| Compound | Space group | Case | expt. | Functional | Remark | Result |
|---|---|---|---|---|---|---|
| rhombohedral GaAlSe3 | R3c | (11-20) surface plane, film 12.9 angstroms in thickness | - | HSE | doubtful: the cells may differ in a second way, such as a distortion that only some of them made, so their differences needn't come from the stated change | CBM depth below vacuum 4.9 eV |
| hexagonal MgZnSSe | P6_3mc | (10-10) surface plane, film 3.5 angstroms in thickness | - | HSE | - | ionization potential 6.6 eV |
| tetragonal Sc5Se4S | I4/m | (100) surface plane, film 8.5 angstroms in thickness | - | HSE | - | computed band gap Eg 0.0 eV |
| orthorhombic Cs2RbMnO4 | Imm2 | - | - | MACE-MPA-0 (machine-learned potential) | - | mean atomic volume 24 Å³/atom |
| SrAgIn | P-62m | (10-10) surface, 13.5 Å film | - | GGA-PBEsol | - | workfunction 2.7 eV |
| tetragonal TaRuRhGa | I-4m2 | (100) surface plane, film 10.3 angstroms in thickness | - | GGA-PBEsol | - | workfunction 4.7 eV |
| trigonal Zr6AuBi2 | P31m | Nb-on-Zr substitution (NbZr) (11-fold site), 1/18 substitution | - | WC | doubtful: it includes the strain energy of another functional's geometry | substitution energy E_sub 1.2 eV |
| monoclinic Zr2Ta4C5Si | Pm | neutral N at an interstitial site (N_i), periodic cell with 24 atoms | - | HSE | - | average DOS within approximately ±0.4 eV of the Fermi level 0.254 states/eV per atom |
| orthorhombic Ti5WGe2Si2 | Cmmm | (010) surface plane, film 6.5 angstroms in thickness | - | r²SCAN | - | average distance from each atom to its closest neighbor 2.644 Å; separation of the film's two opposite outermost atomic planes 4.411 Å; minimum interatomic distance 2.595 Å |
| tetragonal Hf4CuZn | P4/mcc | neutral Hf antisite on the Cu site (HfCu), 24 atoms per supercell, pure elements as reference | - | GGA-PBEsol | - | defect formation enthalpy ΔHf 1.2 eV |
| ScTi2N2 | Immm | (010) surface, 4.1 Å film | - | HSE | doubtful: it includes the strain energy of another functional's geometry | surface energy 1.9 J/m² |
| orthorhombic InGa2As3 | C222_1 | Pb-on-In substitution (PbIn), 1/4 substitution | - | LDA | - | computed energy gap between occupied and unoccupied states 0.000 eV |
| LaAu2 | - | slab model of the (110) surface, approx. thickness 8 Å, Pt instead of the outermost Au | - | r²SCAN | - | computed band gap Eg 0.0 eV |
| AuBiOS | Cmme | neutral H interstitial, 32-atom cell, from the pure elements | - | PET-MAD-S 1.6 (machine-learned potential) | doubtful: the cell's symmetry or starting geometry may have kept it from a lower structure | defect formation enthalpy ΔHf 1.2 eV |
| orthorhombic CoPt6In | Pmmm | Fe-on-Co substitution (FeCo), 1/4 substitution | - | GGA-PBEsol | - | substitution energy E_sub -0.7 eV |
| tetragonal YbFe2Ge2 | I4/mmm | Zn-on-Ge substitution (ZnGe), 1/10 substitution | - | GGA-PBEsol | - | average DOS within approximately ±0.4 eV of the Fermi level 2.608 states/eV per atom; near-EF spin polarization -16.41 %; total spin magnetic moment of the cell 14.07 μ_B; max. atomic spin moment ms 1.733 μ_B |
| monoclinic aluminum(III) oxide | C2/c | (110) surface plane, film 9.3 angstroms in thickness | Al2O3 (phase not stated): mean surface energy 0.905 J/m² (face) | HSE | - | surface energy 1.3 J/m² |
| AgBO2 | I-42d | H substituting for O, 1 in 16 | - | N12 | - | computed width of the largest electronic gap close to EF 1.605 eV; computed energy gap between occupied and unoccupied states 0.000 eV |
| Ca5Ir3S9O3 | P-62m | - | - | HSE | - | computed band gap Eg 0.0 eV |
| ScInS3 | - | neutral vacancy on the S sublattice (VS) (next to 1 In and 2 Sc) in a sheet, periodic cell with 20 atoms | - | GGA-PBEsol | doubtful | ionization potential 6.2 eV |
| orthorhombic ZrTi2VN4 | F222 | neutral vacancy on the Ti sublattice (v_Ti) (site 2 of 2), periodic cell with 32 atoms | - | r²SCAN | - | mean radial displacement of the defect's first coordination shell (positive outward) 0.124 Å; largest host-atom relaxation distance 0.173 Å |
| trigonal TaPt3Se8 | P-3m1 | P-on-Se substitution (PSe) (site 2 of 4), 1/24 substitution | - | HISS | - | average DOS within approximately ±0.4 eV of the Fermi level 0.200 states/eV per atom |
| Hf2Ni4ZnIn | - | slab model of the (10-10) surface, approx. thickness 7 Å, Pd instead of the outermost Ni | - | HSE | - | workfunction 3.9 eV |
| orthorhombic MgGeN2 | Pna21 | In substituting for Ge, 1 in 8 | - | r2SCAN+D3(BJ) | - | total spin magnetic moment of the cell 0.927 μ_B; max. atomic spin moment ms 0.207 μ_B |